When MgPt (P4/mmm) is calculated with r2SCAN meta-GGA, the mean atomic volume is 15.5 Å³/atom.

When TaRu₂Cu (Fm3̄m) (same cell size and shape as TaRu₂Al) is calculated with HSE06 hybrid DFT, the calculated E_g is 0.00 eV.